formula & space group & method & remark & result \\
\hline
orthorhombic Ba$_2$PdS$_3$ & Immm, orthorhombic & r²SCAN+rVV10 & - & enthalpy of formation -1.74 eV per atom \\
hexagonal Sc$_6$CrSb$_2$ & P-62m, hexagonal & r2SCAN & - & average QTAIM atomic volume of Sc 14.5 Å³; average QTAIM atomic volume of Cr 38.9 Å³; average QTAIM atomic volume of Sb 40.2 Å³ \\
cubic AuRh$_5$Se$_8$ & F-43m, cubic & r2SCAN & elastically unstable & density 7.86 g/cm³ \\
TaMoS4 & Cmm2 & r²SCAN+rVV10 & elastically unstable & single-crystal elastic constant C44 -7.9 GPa; single-crystal elastic constant C55 80.5 GPa; single-crystal elastic constant C66 24.2 GPa \\
monoclinic SrZn$_2$Br$_6$ & C2/c, monoclinic & r²SCAN+rVV10 & - & energy separation ΔE to the next valence band 0.00 eV \\
monoclinic AgAu$_5$Sb$_6$ & C2/m, monoclinic & r2SCAN & - & occupation n_5p per Sb atom 3.4; band center ε_5p − E$_F$ of occupied Sb states -3.36 eV \\
Pb3Si2B6O16 & P-1 & r2SCAN & - & electron effective mass 1.10 m₀ \\
Gd2Re3Si5 & P4/mnc & r2SCAN & - & occupation n_5d per Gd atom 2.3; band center ε_5d − E$_F$ of occupied Gd states -3.05 eV; occupation n_4f per Gd atom 7.1; band center ε_4f − E$_F$ of occupied Gd states -4.99 eV; occupation n_5d per Re atom 6.2; band center ε_5d − E$_F$ of occupied Re states -2.79 eV \\
Hf6SnBi & Pm-3 & r2SCAN & - & reflectivity (450 nm) 51 %; reflectivity (550 nm) 49 %; reflectivity (633 nm) 53 %; reflectivity (650 nm) 54 % \\
hexagonal Cs$_3$TeSe & P-6, hexagonal & HSE06 & - & calculated smallest direct band-gap energy E$_g$,dir 2.24 eV; calculated band gap with SOC 1.90 eV; calculated minimum direct band gap with spin-orbit coupling 2.08 eV \\
Y2Rh2O7 & Fd-3m & r2SCAN & - & ε″ (interband, 0.5 eV) 19; ε″ (interband, 0.75 eV) 7.4; ε″ (interband, 1 eV) 3.1; ε″ (interband, 1.25 eV) 1.2; ε″ (interband, 1.5 eV) 0.82; ε″ (interband, 2 eV) 0.34 \\
monoclinic W$_4$Mo$_3$ & C2/m, monoclinic & r2SCAN & - & ρλ figure of merit along the worst transport axis 8.45 ×10⁻¹⁶ Ω m² \\
orthorhombic TiNiCu & Pnma, orthorhombic & r2SCAN & - & V/N 12.6 Å³ per atom \\
orthorhombic Ca$_3$Pd$_3$Au & Cmcm, orthorhombic & r2SCAN & - & enthalpy of formation -0.71 eV per atom \\
Sr2Ag2In3 & C2/m & r2SCAN & - & single-crystal elastic constant C44 32.8 GPa; single-crystal elastic constant C55 14.0 GPa; single-crystal elastic constant C66 17.4 GPa; single-crystal elastic constant C15 5.3 GPa; single-crystal elastic constant C25 -0.5 GPa; single-crystal elastic constant C35 8.4 GPa \\
hexagonal ordered Zr$_2$Sn$_{0.5}$Ge$_{0.5}$C & P-6m2, hexagonal & r2SCAN & - & average Bader charge of Zr 1.64 e; average Bader charge of Sn -0.99 e; average Bader charge of Ge -1.19 e; average Bader charge of C -2.19 e \\